{"compound": "SnHgSTe", "space_group": "Pmn2₁", "method": "rev-vdW-DF2", "energy of formation [eV per atom]": -0.13}
{"compound": "Er₄NiGa₁₂", "space_group": "Im3̄m", "method": "GGA-PBE", "lattice constant a [Å]": 8.551}
{"compound": "ordered Hf₀.₄Zr₀.₆O₂", "space_group": "I4/mmm", "method": "PW91", "mean electron mass [electron masses]": 0.86}
{"compound": "AlBN2", "space_group": "P-4m2", "method": "LDA", "volume [Å³ per atom]": 7.9}
{"compound": "HfS₃", "space_group": "P2₁/m", "system": "+3% biaxial strain in the (001) plane", "method": "r2SCAN+rVV10", "volume [Å³ per atom]": 21.2}
{"compound": "GaTe", "system": "sheet", "method": "r²SCAN", "remark": "doubtful: the result may have an error that comes from the set-up or the analysis", "mean electron mass [electron masses]": 0.28}
{"compound": "TiGeSi", "space_group": "F222", "system": "-0.5% biaxial strain in the (001) plane", "method": "GGA-PBEsol", "volume [Å³ per atom]": 14.5}
{"compound": "BAlPSb", "space_group": "P3m1", "method": "LDA", "remark": "without LO-TO splitting", "top optical phonon [cm⁻¹]": 670}
{"compound": "LaB₆", "space_group": "Pm3̄m", "method": "r²SCAN", "Poisson's ratio (Hill average)": 0.195, "longitudinal speed of sound in a polycrystal [km/s]": 8.779, "transverse speed of sound in a polycrystal [km/s]": 5.403, "elastic Debye temperature [K]": 817.6, "measured": "Poisson's ratio = 0.2, Debye temperature = 491 K (single crystal, overall value for both sublattices, single-crystal X-ray diffraction)"}
{"compound": "SrMn₂BiO₆", "space_group": "I4mm", "system": "spins alternating (101) planes", "method": "GGA-PBEsol", "volume [Å³ per atom]": 11.3}
{"compound": "cubic AlP", "method": "GGA-PBEsol", "lattice constant a [Å]": 5.469, "density [g/cm³]": 2.353, "mean distance to the nearest neighbour [Å]": 2.368, "shortest distance from Al to its first shell of neighbours [Å]": 2.368, "longest distance from Al to its first shell of neighbours [Å]": 2.368, "measured": "a = 5.451 Å (sphalerite, 298 K), density = 2.4 g/cm³ (cubic, 300 K)"}
{"compound": "LiSbSe2", "space_group": "Cm", "system": "-3% biaxial strain in the (001) plane", "method": "LDA", "mean in-plane stress, positive in tension [GPa]": -4.959}
{"compound": "beta-NiAl", "system": "at 8 GPa", "method": "rSCAN", "density of states within about 0.2 eV of the Fermi level [states/eV per atom]": 0.380, "mean Fermi velocity [10⁵ m/s]": 7.822}
{"compound": "Ge₂ZrTiO₆", "space_group": "I4mm", "system": "at 10 GPa", "method": "GGA-PBEsol", "change in volume [%]": -9.602}
{"compound": "HfNb₂CN₂", "space_group": "C2/c", "method": "PET-OMat-S (machine-learned potential)", "highest zone-centre vibration of the computed cell [cm⁻¹]": 665.6, "energy relative to the Immm order [meV/atom]": -15.49}
{"compound": "TiWN₂", "space_group": "P6̄m2", "system": "+2% biaxial strain in the (0001) plane, other dimensions held", "method": "PBEsol+SOC", "mean Fermi velocity [10⁵ m/s]": 2.563}